crystal, symmetry, case, expt., method, result
monoclinic Ta₂HfZnO₈(0 1 0), No. 15, against: SiC, -, "HSE06, as a correction to r²SCAN", ionisation energy by HSE06 8.41 eV; electron affinity by HSE06 2.72 eV
rhombohedral N₂H₈ThW₆S₂₀Br₁₄(0001), No. 148, against: water, -, "HSE06, as a correction to r²SCAN+rVV10", ionisation energy by HSE06 5.20 eV; electron affinity by HSE06 2.11 eV
rhombohedral SiC(112̄0), No. 160, against: water, "SiC (4H, P63mc): electron affinity 3.2 eV; SiC (cubic, F-43m): ionisation energy 7 eV (photoemission threshold)", "HSE06, as a correction to r²SCAN+rVV10", ionisation energy by HSE06 6.31 eV; electron affinity by HSE06 3.42 eV
orthorhombic VKN₂(0 1 0), No. 64, -, -, "HSE06, as a correction to r²SCAN+rVV10", ionisation energy by HSE06 3.68 eV; electron affinity by HSE06 at the most stable face 1.54 eV